{"compound": "GaInS3", "space_group": "Cm", "system": "(010) facet, 5.8 Å film", "method": "PBEsol", "VBM depth below vacuum [eV]": 6.24}
{"compound": "AlAs", "system": "(110) facet, 4.0 Å film", "method": "PBEsol", "VBM depth below vacuum [eV]": 5.66, "experiment": "AlAs (F-43m): ionisation energy 6 eV"}